Within PET-OMat-S (machine-learned potential), PbIrPAs (P3m1, no. 156) (-1% biaxial strain in the (0001) plane) is found to have an E(ε) − E(0) of 0.742 meV/atom and an average in-plane stress (tensile positive) of -0.481 GPa. Within MACE-MPA-0+D3(BJ) (machine-learned potential), In2GaAlO6 (R3, no. 146) (+3% uniaxial strain along [11-20], other dimensions held) is found to have an E(ε) − E(0) of 9.667 meV/atom and a σ_uniaxial (tensile > 0) of 9.326 GPa. WS2 (tungsten(IV) sulfide) (P63/mmc, no. 194) (+1.5% biaxial strain in the (0001) plane) was studied in LDA, where its E(ε) − E(0) equals 7.109 meV/atom and its average in-plane stress (tensile positive) equals 4.514 GPa. Within PET-OMat-S (machine-learned potential), CaCdZnS3 (P3m1, no. 156) (+2% biaxial strain in the (0001) plane) is found to have an E(ε) − E(0) of 4.955 meV/atom and an average in-plane stress (tensile positive) of 1.507 GPa. HfZrO4 (hafnium zirconate) (P-4m2, no. 115) (-3% biaxial strain in the (100) plane) was studied in LAK, where its E(ε) − E(0) equals 20.99 meV/atom and its average in-plane stress (tensile positive) equals -9.860 GPa. Within rigid-ion Morse (force field), GeSi2O6 (C222, no. 21) (+3.6% biaxial strain in the (100) plane) is found to have an E(ε) − E(0) of 23.25 meV/atom and an average in-plane stress (tensile positive) of 6.960 GPa. CdInAlO4 (R3m, no. 160) (+1% uniaxial strain along [11-20]) was studied in SevenNet-0+D3(BJ) (machine-learned potential), where its E(ε) − E(0) equals 0.427 meV/atom and its σ_uniaxial (tensile > 0) equals 1.093 GPa. Within rev-vdW-DF2, Ge2Sb2Te5 (GST225) (Cm, no. 8) (+3% biaxial strain in the (001) plane) (remark: doubtful) is found to have an E(ε) − E(0) of 14.31 meV/atom. LaFe4P12 (Im-3) (+0.75% biaxial strain in the (001) plane) was studied in LDA, where its E(ε) − E(0) equals 1.961 meV/atom and its average in-plane stress (tensile positive) equals 3.000 GPa. SiGeC2 (P-6m2, no. 187) (-1.5% biaxial strain in the (10-10) plane) was studied in HSE06 (remark: doubtful: it includes the strain energy of another functional's geometry), where its E(ε) − E(0) equals 4.512 meV/atom. Within PBE, Ru3Rh2Al5 (P4/mmm, no. 123) (+2% biaxial strain in the (100) plane, other dimensions held) (remark: doubtful: it includes the strain energy of another functional's geometry) is found to have an E(ε) − E(0) of -8.136 meV/atom. HfSiO4 (I41/amd) (+1.12% shear strain between [100] and [001]) was studied in r²SCAN, where its E(ε) − E(0) equals 0.489 meV/atom and its σ_shear equals 1.303 GPa. BiRuFe2O6 (R3, no. 146) (+1.8% shear strain between [0001] and [1-100]) was studied in CHGNet 0.3.0 (machine-learned potential), where its E(ε) − E(0) equals 0.381 meV/atom and its σ_shear equals 0.532 GPa. Within PET-MAD-S 1.6 (machine-learned potential), TaMo3As4 (P-6m2, no. 187) (+2% uniaxial strain along [0001], other dimensions held) is found to have an E(ε) − E(0) of 8.235 meV/atom and a σ_uniaxial (tensile > 0) of 7.971 GPa. Within WC, cubic tungstia (+1.6% uniaxial strain along [001]) is found to have an E(ε) − E(0) of 6.912 meV/atom and a σ_uniaxial (tensile > 0) of 9.688 GPa. LaCuS2 (P21/c) (+2% uniaxial strain along [010]) was studied in SevenNet-0 (machine-learned potential), where its E(ε) − E(0) equals 1.819 meV/atom and its σ_uniaxial (tensile > 0) equals 1.366 GPa.